| compound | symmetry | system | functional | remark | result |
|---|---|---|---|---|---|
| Sn2PtFeTa2 | I-42d | electrons | r2SCAN + spin-orbit coupling | The undoped crystal's own electrons and holes change the coefficient by 10 μV/K or more up to 10¹⁸ per cm³ at 900 K, and the second set's often at heavier doping and lower temperature too. Those values hang on the gap, and on giving electrons and holes the same relaxation time. HSE06 gives these bands a gap of 1.33 eV | Seebeck coefficient at 900 K (doping 1e+18 per cm³) -404 μV/K; Seebeck coefficient at 900 K (doping 1e+19 per cm³) -447 μV/K; Seebeck coefficient at 900 K (doping 1e+20 per cm³) -264 μV/K; Seebeck coefficient at 900 K (doping 1e+21 per cm³) -123 μV/K |
| tetragonal zinc orthotitanate | - | - | r2SCAN meta-GGA | signs depend on the cell's orientation | piezoelectric strain coefficient (d14) -0.3 pC/N |
| CaAs2 | P21/m | at 300 K | r2SCAN meta-GGA | - | cubic forces at classical thermal displacements percent of harmonic 22; four phonon percent of heat carrying phonons scattering 5; tunnelling percent of conductivity 3 |
| lanthanum yttrium oxide | Ibca | at 600 K | r2SCAN meta-GGA | - | median free path (heat carriers) 36 nm; median speed (heat carriers) 2.9 km/s; median lifetime (heat carriers) 11 ps |
| Cd4ZnSe5 | R3m | - | r2SCAN and r2SCAN+rVV10 | - | highest polar longitudinal frequency 232 cm-1 |
| Th3P4-type Th3As4 | - | - | r2SCAN+rVV10 and r2SCAN | - | largest longitudinal e 0.47 C/m²; largest longitudinal d 4.3 pC/N; largest shear d 7.5 pC/N; size of hydrostatic d 0.0 pC/N; largest longitudinal g 14.4 mV m/N; largest thickness coupling k2 0.4 % |
| Ca5Bi3F | I4/mcm | - | r2SCAN+rVV10 | - | vibrational free energy (50 K) 25 meV/atom; vibrational free energy (100 K) 19 meV/atom; vibrational free energy (200 K) -6 meV/atom; vibrational free energy (298 K) -42 meV/atom; vibrational free energy (600 K) -195 meV/atom; vibrational free energy (1000 K) -459 meV/atom |
| BiCoSeO6 | P-31c | at 600 K | r2SCAN+U | - | lattice thermal conductivity within one 100 nm grain (a) 3.9 W/(m K); lattice thermal conductivity within one 100 nm grain (b) 3.9 W/(m K); lattice thermal conductivity within one 100 nm grain (c) 2.5 W/(m K) |
| YVO8Se2 | Aem2 | - | r2SCAN meta-GGA | has imaginary modes | most imaginary phonon frequency -415 cm-1; highest phonon frequency 1045 cm-1 |
| barium trisulfide | P21212 | - | r2SCAN+rVV10 | - | isochoric specific heat at 298 K 0.391 J/(g K) |
| melilite-type Be2La2GeO7 | - | at 600 K | r2SCAN meta-GGA | - | lattice thermal conductivity (a) 3.5 W/(m K); lattice thermal conductivity (b) 3.5 W/(m K); lattice thermal conductivity (c) 3.5 W/(m K) |
| BeAg2GeS4 | I-4 | electrons | r2SCAN + spin-orbit coupling | - | Seebeck coefficient at 900 K (doping 1e+18 per cm³) -546 μV/K; Seebeck coefficient at 900 K (doping 1e+19 per cm³) -354 μV/K; Seebeck coefficient at 900 K (doping 1e+20 per cm³) -200 μV/K; Seebeck coefficient at 900 K (doping 1e+21 per cm³) -90 μV/K |